Calculations on the gas-phase formation of Al(CH3)Cl2 and SiH2ClCH3 from Al(CH3)2Cl and SiH2Cl2 via ligand exchange with ωB97X-D3(BJ) yield a newly formed Al–Cl bond distance in product 1 of 2.09 Å, a BO_Mayer(Al–Cl) of the new bond in product 1 of 1.21, a Hirshfeld charge q(Al) in the first product of 0.56 e, a r_Si–C (new bond in product 2) of 1.86 Å, a Mayer bond order (MBO) of the newly formed Si–C bond in the second product of 1.13 and a Hirshfeld partial charge q(Si) in the second product of 0.35 e. With ωB97X-D3(BJ), we obtain for the reactant complex of the gas-phase ligand exchange TiCpCl3 + AlH3 → TiHCpCl2 + AlH2Cl (singlet) a r(Al–Cl) for the bond made in the reaction of 2.45 Å and a Mayer bond order of the Al–Cl bond formed in the reaction of 0.40. Calculations on the reactant complex of the gas-phase ligand exchange SiH2Cl2 + AlI3 → SiH2ClI + AlClI2 (singlet) with ωB97X-D3(BJ) yield a r(Al–Cl) for the bond made in the reaction of 2.44 Å and a Mayer bond order of the Al–Cl bond formed in the reaction of 0.46. Calculations on the entrance-channel complex of the gas-phase AlCl3 + Al(C2H5)3 → Al(C2H5)Cl2 + Al(C2H5)2Cl exchange reaction (calculated as a singlet) with ωB97X-D3(BJ) yield a r(Al–Cl) for the bond made in the reaction of 2.52 Å and a Mayer bond order of the Al–Cl bond formed in the reaction of 0.35. Calculations on the gas-phase formation of Al(CH3)Cl2 and SiCl3CH3 from Al(CH3)2Cl and SiCl4 via ligand exchange with ωB97X-D3(BJ) yield a newly formed Al–Cl bond distance in product 1 of 2.09 Å, a BO_Mayer(Al–Cl) of the new bond in product 1 of 1.21, a Hirshfeld charge q(Al) in the first product of 0.56 e, a r_Si–C (new bond in product 2) of 1.84 Å, a Mayer bond order (MBO) of the newly formed Si–C bond in the second product of 1.18 and a Hirshfeld partial charge q(Si) in the second product of 0.36 e. Calculations on the gas-phase formation of Al(SiH3)Cl2 and HCl from AlCl3 and SiH4 by silylation with ωB97X-D3(BJ) yield a reacting Al-Cl bond length in reactant 1 of 2.07 Å, an Al-Cl Mayer BO (reacting bond, reactant 1) of 1.27, a Hirshfeld charge q_Al in reactant 1 of 0.54 e, a second reactant's reacting H–Si bond length of 1.48 Å and a MBO(H–Si) for the reacting bond in the second reactant of 0.96. With ωB97X-D3(BJ), we obtain for the product complex for the gas-phase ligand-exchange reaction WCl6 + AlH(CH3)2 → WHCl5 + Al(CH3)2Cl (calculated as a singlet) a r(Al–Cl) for the bond made in the reaction of 2.18 Å and a Mayer bond order of the Al–Cl bond formed in the reaction of 0.91. Calculations on Ni(TMEDA)Cl2 + AlH(CH3)2 → NiH(TMEDA)Cl + Al(CH3)2Cl (ligand exchange, gas phase) (tmeda: tetramethylethylenediamine) with ωB97X-D3(BJ) yield a r_Al–Cl (new bond in product 2) of 2.11 Å, a Mayer bond order (MBO) of the newly formed Al–Cl bond in the second product of 1.14 and a Hirshfeld partial charge q(Al) in the second product of 0.58 e. Calculations on gaseous AlCl2(OSiH3)⁻ (doublet, anion of: dichloro(siloxo)aluminium) with ωB97X-D3(BJ) yield an Al–Cl distance (center to ligand) of 2.198 Å, a distance between Al and O of 1.749 Å, an angle Cl-Al-Cl of 108 degrees, a minimum Cl-Al-O angle of 106 degrees and a ∠(Cl–Al–O)_max of 108 degrees. With ωB97X-D3(BJ), we obtain for the product complex of the gas-phase ligand exchange MoCl5 + AlH(CH3)2 → MoHCl4 + Al(CH3)2Cl (doublet) a r(Al–Cl) for the bond made in the reaction of 2.26 Å and a Mayer bond order of the Al–Cl bond formed in the reaction of 0.66.